crystal	space group	functional	result
hawleyite (CdS)	-	OFR2	elastic constant C$_{33}$ 74.3 GPa; elastic constant C$_{44}$ 24.4 GPa; elastic constant C$_{66}$ 24.4 GPa
Yb2Ti2O7	Fd-3m	optB88-vdW	ΔH$_{f}$ -3.35 eV atom⁻¹